Simulation summary

Task: estimate the r2SCAN result for MgZr4Ir5 in P4/mmm.
Answer: L* value 72, color coordinate a* 5, b* (CIELAB color) 2 and CIE 1976 a,b chroma 5

Task: estimate the r2SCAN result for BaMgAu4Sn2 in R-3m.
Answer: L* value 82, color coordinate a* 4, b* (CIELAB color) 0.00 and CIE 1976 a,b chroma 4

Task: estimate the r2SCAN result for Ca3Mg2Al in Cmmm.
Answer: L* value 81, color coordinate a* -1, b* (CIELAB color) 1 and CIE 1976 a,b chroma 2

Task: estimate the r2SCAN result for La2RhSn2 in C2/m.
Answer: L* value 74, color coordinate a* -2, b* (CIELAB color) 2 and CIE 1976 a,b chroma 3

Q: What does r2SCAN give for Ca2Ru12P7 in P-6?
A: The L* value is 78, the color coordinate a* is 1, the b* (CIELAB color) is 3 and the CIE 1976 a,b chroma is 3.

Task: estimate the r2SCAN+rVV10 result for Ba2InBi2 in P4/mbm.
Answer: L* value 70, color coordinate a* 0.00, b* (CIELAB color) -4 and CIE 1976 a,b chroma 4

Task: estimate the r2SCAN result for Ca2Ir2Ge2C in C2/m.
Answer: L* value 69, color coordinate a* 4, b* (CIELAB color) -2 and CIE 1976 a,b chroma 4

Task: estimate the r2SCAN result for Ta2RhAu in P4/mmm.
Answer: L* value 82, color coordinate a* -2, b* (CIELAB color) 7 and CIE 1976 a,b chroma 7

Task: estimate the r2SCAN result for LaNiIn4 in Pmma.
Answer: L* value 81, color coordinate a* 2, b* (CIELAB color) 1 and CIE 1976 a,b chroma 3

Q: What does r2SCAN give for ScNb5Mo6 in Immm?
A: The L* value is 79, the color coordinate a* is 2, the b* (CIELAB color) is 1 and the CIE 1976 a,b chroma is 2.

Q: What does r2SCAN+rVV10 give for SrCaN in R3m?
A: The L* value is 53, the color coordinate a* is 3, the b* (CIELAB color) is -5 and the CIE 1976 a,b chroma is 6.

Q: What does r2SCAN give for CaLa4Al5 in P4/mmm?
A: The L* value is 82, the color coordinate a* is 0.00, the b* (CIELAB color) is -5 and the CIE 1976 a,b chroma is 5.